Simulation summary

La2 Se6 W1 in R-3, no. 148, P = 1.5 GPa by DFT-PBEsol -> near-Fermi-level density of states (DOS, window half-width ≈ 0.2 eV) 0.482 states/eV per atom
Co2 Fe1 Ni1 in P4/mmm, no. 123 by DFT-PBEsol -> near-Fermi-level density of states (DOS, window half-width ≈ 0.2 eV) 0.915 states/eV per atom, average electron speed at the Fermi level 3.049 10⁵ m/s, spin polarisation near the Fermi level -58.21 %, maximum spin magnetic moment on a single atom 2.602 μ_B